formula & symmetry & system & functional & HSE06 band gap of the underlying bands, including spin–orbit coupling [eV] \\
\hline
marcasite-type OsTe2 & - & temperature: 300, bands: hse06, carriers: electrons, doping: 19 & r2SCAN's bands fitted to HSE06's (with spin-orbit coupling) & 1.07 \\
LiMoO2 & P-1 & temperature: 900, bands: hse06, carriers: electrons, doping: 19 & r2SCAN's bands fitted to HSE06's (with spin-orbit coupling) & 1.81 \\
Mg1 Sb2 Te4 & R-3m & temperature: 600, bands: hse06, carriers: holes, doping: 19 & r2SCAN's bands fitted to HSE06's (with spin-orbit coupling) & 0.48 \\
Ag2 B1 Ga1 O4 & I-4 & - & r2SCAN's bands fitted to HSE06's (with spin-orbit coupling) & 2.03 \\